Calculated properties

We ran PBEsol on w-GaN with 4.17% P on the anion sublattice (stress-free, Ga48P2N46 cell, uniform polarization reversal through the layered hexagonal structure) (remark: not checked against measurements) and found that its polarization reversal barrier is 485.6 meV per formula unit, its E_reversed − E_initial (dopants fixed in place) is 0.0 meV per formula unit and its spontaneous polarization P_s (half the switched charge along c) is 131.3 μC cm⁻². We ran PBEsol on Pca2₁ Hf0.5Zr0.5O2 with 3.12% Sr on cation sites, compensated by vacancies on 1.56% of O sites ((001) film at -2% biaxial strain, one quasi-random Zr16Hf15SrO63 cell, lowest unconstrained path found for polarization reversal in 32 formula units) (remark: not checked against measurements) and found that its polarization reversal barrier is 27.6 meV per formula unit. We ran LDA on Y,W-codoped polar orthorhombic HfO2 (Pca2₁) with 6.25% Y and 3.12% W on the cation sites (stress-free, one quasi-random Hf29Y2WO64 cell, uniform polarization reversal through the tetragonal structure) (remark: not checked against measurements) and found that its polarization reversal barrier is 60.3 meV per formula unit, its E_reversed − E_initial (dopants fixed in place) is -5.9 meV per formula unit and its spontaneous polarization P_s (half the switched charge along c) is 55.9 μC cm⁻². When w-Zn0.67Mg0.33O with 2.08% Se on the anion sublattice (stress-free, one quasi-random Zn32Mg16O47Se cell, lowest unconstrained path found for polarization reversal in 48 formula units) is calculated with LDA (remark: not checked against measurements), the polarization reversal barrier is 61.2 meV per formula unit. We ran HSE06 on r2SCAN+rVV10 geometries on Al,V-codoped polar orthorhombic HfO2 (Pca2₁) with 3.12% Al and 3.12% V on the cation sites (stress-free, one quasi-random Hf30AlVO64 cell, lowest unconstrained path found for polarization reversal in 32 formula units) (remark: not checked against measurements) and found that its polarization reversal barrier is 34.0 meV per formula unit. When wurtzite GaN alloyed with Zn and Mo at 37.5% and 12.5% of the cation sites, respectively (stress-free, one quasi-random Ga24Zn18Mo6N48 cell, lowest unconstrained path found for polarization reversal in 48 formula units) is calculated with PBEsol (remark: not checked against measurements; a structure wasn't relaxed in its final electronic state; a structure has almost no gap, so the k-mesh may be too coarse; sensitive to the k-mesh or electronic state), the polarization reversal barrier is 74.4 meV per formula unit. We ran HSE06 on r2SCAN+rVV10 geometries on Pca2₁ Hf0.25Zr0.75O2 with 6.25% Al on cation sites, compensated by vacancies on 1.56% of O sites (stress-free, one quasi-random Zr23Hf7Al2O63 cell, lowest unconstrained path found for polarization reversal in 32 formula units) (remark: not checked against measurements) and found that its polarization reversal barrier is 25.1 meV per formula unit. When Pca2₁ Hf0.5Zr0.5O2 with 12.5% La on cation sites, compensated by vacancies on 3.12% of O sites ((111) film at +2% biaxial strain, one quasi-random Hf14Zr14La4O62 cell, lowest unconstrained path found for polarization reversal in 32 formula units) is calculated with HSE06 on r2SCAN+rVV10 geometries (remark: not checked against measurements; the polar phase is strongly distorted; the saddle is unconfirmed), the polarization reversal barrier is 69.2 meV per formula unit. We ran LDA on wurtzite AlN alloyed with Mg and Ti at 16.7% and 16.7% of the cation sites, respectively ((0001) film at -3% biaxial strain, one quasi-random Al32Mg8Ti8N48 cell, uniform polarization reversal through the layered hexagonal structure) (remark: not checked against measurements) and found that its polarization reversal barrier is 465.2 meV per formula unit, its E_reversed − E_initial (dopants fixed in place) is -1.0 meV per formula unit and its spontaneous polarization P_s (half the switched charge along c) is 141.8 μC cm⁻². When N/H anion-codoped Pca21 ZrO2, N on 1.56% and H on 1.56% of the anion sublattice (stress-free, Zr32O62NH cell, lowest unconstrained path found for polarization reversal in 32 formula units) is calculated with LDA (remark: not checked against measurements; its saddle is one of uniform reversal), the polarization reversal barrier is 34.0 meV per formula unit. When Pca2₁ ZrO2 with 6.25% Nd on cation sites, compensated by vacancies on 1.56% of O sites ((111) film at -2% biaxial strain, one quasi-random Zr30Nd2O63 cell, uniform polarization reversal through the tetragonal structure) is calculated with HSE06 on r2SCAN+rVV10 geometries (remark: not checked against measurements), the polarization reversal barrier is 39.6 meV per formula unit. When wurtzite Al0.75Sc0.25N doped with Si (6.25% of cation sites), charge-compensated by cation vacancies (2.08% of cation sites) ((0001) film at +2% biaxial strain, one quasi-random Al32Sc12Si3N48 cell, lowest unconstrained path found for polarization reversal in 48 formula units) is calculated with LDA (remark: not checked against measurements), the polarization reversal barrier is 53.2 meV per formula unit. When polar orthorhombic (Pca21) Hf0.5Zr0.5O2 with La on 3.12% of the cation sites, Gd on 3.12% of the cation sites and compensating vacancies on 1.56% of the O sites (stress-free, one quasi-random Hf15Zr15LaGdO63 cell, lowest unconstrained path found for polarization reversal in 32 formula units) is calculated with PBEsol (remark: not checked against measurements), the polarization reversal barrier is 35.9 meV per formula unit. We ran r2SCAN+rVV10 on polar orthorhombic (Pca21) Hf0.5Zr0.5O2 with Eu on 12.5% of the cation sites and compensating vacancies on 3.12% of the O sites (stress-free, one quasi-random Hf14Zr14Eu4O62 cell, lowest unconstrained path found for polarization reversal in 32 formula units) (remark: not checked against measurements) and found that its polarization reversal barrier is 69.4 meV per formula unit. We ran HSE06 on r2SCAN+rVV10 geometries on Pca2₁ HfO2 with 6.25% Ba on cation sites, compensated by vacancies on 3.12% of O sites ((111) film at -2% biaxial strain, one quasi-random Hf30Ba2O62 cell, lowest unconstrained path found for polarization reversal in 32 formula units) (remark: not checked against measurements; the path passes a structure below both polar states) and found that its polarization reversal barrier is 13.3 meV per formula unit. When w-AlN with 2.08% P on the anion sublattice (stress-free, Al48PN47 cell, lowest unconstrained path found for polarization reversal in 48 formula units) is calculated with r2SCAN+rVV10 (remark: not checked against measurements), the polarization reversal barrier is 89.3 meV per formula unit.